crystal, system, method, remark, calculated gap of the cell at Γ (in the product) [eV]
amorphous-phase InGaZnO4, "reaction In-O + HF → In-F + H-O of one molecule with one In-O bond, for cleavage of one typical In–O bond of length 2.26 Å, In center bound to 6 O, departing O bound to 2 Zn and 2 In, angles at O of 90°, 99° and 132° to the bond", PBE0-D3(BJ) on r2SCAN+rVV10 geometries, a learned potential made the glass; the molecule falls apart with no barrier, 3.43